DFT results

DFT (r2SCAN) predicts that a freestanding nanowire (growth direction [111], diameter 0.61 nm) of HfN (hafnium mononitride) in Fm-3m, No. 225 (20 atoms per unit cell, composition Hf10N10) has a N_broken/N_bulk for bonds no longer than 2.7 Å in the ideal cut of 37 % and a fraction of undercoordinated atoms in the ideal bulk-cut structure of 80 %.